Calculated properties

| Compound | Space group | Method | Remark | Result |
|---|---|---|---|---|
| B<sub>2</sub>OsY | No. 62 | r2SCAN | - | ΔE<sub>f</sub> -0.62 eV/atom |
| CdInPS | R3m | HSE06 | - | mean atomic volume 25.6 Å³ per atom |
| Au<sub>7</sub>Pd | No. 225 | r2SCAN | - | λ⟨ω²⟩ (r2SCAN) 19 meV²; logarithmic moment ω<sub>log</sub> of the Eliashberg spectral function at the r2SCAN level 9.3 meV |
| MnO<sub>6</sub>Ti<sub>2</sub>Zn | No. 146 | r²SCAN+U | without LO-TO splitting | highest phonon wavenumber at q = 0 (without LO–TO splitting) 691 cm⁻¹ |
| Bi<sub>3</sub>MgO<sub>6</sub> | No. 148 | r²SCAN+rVV10, from the optical spectrum | - | Drude plasma frequency 0.91 eV |
| Zr3ZnS | Cmcm | r2SCAN | - | bulk elastic modulus 121 GPa |
| In2Mo3O12 | Pbcn | r2SCAN | - | theoretical density 3.74 g/cm3; formation energy with respect to competing phases -38 meV/atom; crystal binding energy relative to isolated atoms 5.32 eV/atom |
| Sc3Cu4Ge4 | Immm | r2SCAN | - | unscreened plasma frequency ω<sub>p</sub> from the r²SCAN functional 3.15 eV; ρ(300 K) for 8 nm × 8 nm wire from r2SCAN 35.0 micro-ohm cm; ρ<sub>ph</sub>(77 K) from Ziman's formula with r2SCAN 2.89 micro-ohm cm; Drude relaxation time at 300 K (r2SCAN) 25.0 fs; temperature coefficient of the phonon-limited resistivity at 300 K in r2SCAN 0.367 % per K; resistivity anisotropy ρ<sub>max</sub>/ρ<sub>min</sub> (r2SCAN) 2.55 |